DFT results

Y4SnN2S (P-6m2) by PBEsol => enthalpy of formation -1.65 eV atom⁻¹
Sr2ZnNBi (P2_1/m) by r2SCAN => enthalpy of formation -0.83 eV atom⁻¹
SrCa3Ru4P4 (I4mm) by r2SCAN => density ρ 4.601 g/cc, mean distance to the closest neighbouring atom 2.590 Å, unit-cell edge length a 5.656 Å, lattice constant c 16.61 Å, average bond length from Sr to its 8 closest atoms 3.273 Å, average bond length from Ca to its 8 closest atoms 3.125 Å
Ni3Ge (P6_3/mmc), uniaxial [1-100] strain of +2.4%, laterally clamped by r2SCAN (remark: without LO-TO splitting) => highest Γ-point phonon frequency 292 1/cm
ordered Hg0.2Zn0.8S0.2Te0.8 (R3m) by r2SCAN+D3(BJ) => enthalpy of formation -0.49 eV atom⁻¹
Ga2Te3 (I4_1md), biaxially strained by -0.75% in the (001) plane by r2SCAN => computed E_gap 1.27 eV [measured: unstrained Ga2Te3 (F-43m): band gap = 1.1 eV (298 K)]
CoNiGe4 (R-3m) by PBEsol => elastic constant C33 199.6 GPa, elastic constant C44 44.47 GPa, polycrystalline Poisson's ratio ν (Hill average) 0.342, longitudinal wave speed cL in a polycrystal 5.031 km/s, transverse acoustic velocity vT in polycrystalline form 2.468 km/s, Debye temperature ΘD from the average sound velocity 336.2 K
Ga5Al2SbAs6 (R3m), +1% strain applied along the [11-20] axis by r2SCAN => volume per atom 23.8 Å³ per atom
ordered Mg0.25Cd0.75S0.75Se0.25 (P3m1), biaxially strained by -1.2% in the (0001) plane by AM05 => volume per atom 25.0 Å³ per atom
Nb5Ag (Cmmm), +1.5% strain applied along the [100] axis by r2SCAN => near-Fermi-level density of states (DOS, window half-width ≈ 0.2 eV) 0.927 states/eV per atom, strain-induced change in total energy 1.823 meV atom⁻¹, longitudinal stress in uniaxial tension (+) or compression (−) 1.986 GPa
Mg4Co3PtSb4 (P-43m) by HISS => volume per atom 18.3 Å³ per atom
ordered Mg0.2Zn0.8Se0.6Te0.4 (Cm), biaxially strained by -2% in the (001) plane by HSE06 => computed E_gap 2.21 eV
Ga3AlN3As (Pm), biaxially strained by -1.2% in the (001) plane by r2SCAN => unit-cell edge length a 5.410 Å, b 3.312 Å, lattice constant c 5.943 Å, density ρ 5.506 g/cc, mean distance to the closest neighbouring atom 1.994 Å, d_min(As–first shell) 2.276 Å
TlScF6 (R-3) by WC => computed E_gap 4.22 eV
NbRh3Al2 (P4/mmm) by SevenNet-0 (machine-learned potential) => elastic constant C44 56.80 GPa, polycrystalline Poisson's ratio ν (Hill average) 0.401, longitudinal wave speed cL in a polycrystal 5.745 km/s, transverse acoustic velocity vT in polycrystalline form 2.335 km/s, Debye temperature ΘD from the average sound velocity 324.3 K
L21 ScCu2Al by LDA => near-Fermi-level density of states (DOS, window half-width ≈ 0.2 eV) 0.384 states/eV per atom, average electron speed at the Fermi level 5.737 10⁵ m/s